With r2SCAN with HSE06 band edges, we obtain for Ta on Ga's site in GaAl7N8 (space group Cm) (an ordered alloy) an upper limit of the stable charge-state range of 2 e and a lowest stable charge state q of -1 e.
With r2SCAN with HSE06 band edges, we obtain for B_Ge in zinc-blende GeSi (space group F-43m) (remark: this method missed its lab check) an upper limit of the stable charge-state range of 0.00 e and a lowest stable charge state q of -1 e.
Calculations on H_N in beta-silicon nitride (space group P63/m) (2c site, 3-fold coordinated by silicon, average site–Si distance 1.73 Å) with r2SCAN with HSE06 band edges yield an upper limit of the stable charge-state range of 2 e and a lowest stable charge state q of -2 e.
Calculations on interstitial Ar in rhombohedral BaTiO3 (space group R3m) with DFT-HSE06 (remark: the carriers may be the host's own; a lower state may be missing; a charge may not be stable; this method missed its lab check) yield an upper limit of the stable charge-state range of 4 e.
With r2SCAN with HSE06 band edges, we obtain for interstitial Co in diamond cubic Si (space group Fd-3m) (remark: a lower state may be missing) an upper limit of the stable charge-state range of 1 e.
With r2SCAN with HSE06 band edges, we obtain for Fe_Al in α-aluminum oxide (space group R-3c) (remark: this method missed its lab check) an upper limit of the stable charge-state range of 2 e and a lowest stable charge state q of -2 e.
Calculations on Pd on C's site in 4H-SiC (space group P63mc) (on the 2b site with 4 Si neighbours at a mean 1.88 Å) with DD-RSH-CAM yield an upper limit of the stable charge-state range of 2 e and a lowest stable charge state q of -1 e.
With DFT-HSE06, we obtain for La_Zn in zinc orthostannate (space group P4122) (4c site, 4-fold coordinated by oxygen, average site–O distance 1.99 Å) (remark: a further charge may be stable; this method missed its lab check) an upper limit of the stable charge-state range of 1 e and a lowest stable charge state q of 0.00 e.